Computed values

the aqueous reaction CH3C(O)OOH + SiHF(SiH3)2 → CH3COOH + SiF(OH)(SiH3)2, undissociated molecules at 1 mol/L in pure water, no explicit solvent by ωB97M-V/C-PCM//B3LYP-D4 (remark: checked against only a few measurements) -> free-energy change ΔG from reactants to products at 25 °C -431.6 kJ/mol
gaseous GaMe3⁻, doublet, anion of: trimethylgallium (TMGa) by ωB97X-D3(BJ) (remark: the ion is at best metastable) -> Ga Hirshfeld charge 0.03 e, q_Hirshfeld per Me ligand -0.34 e, Hirshfeld spin population on the Ga atom 0.73, sum of Hirshfeld atomic spin populations within each CH3 ligand 0.09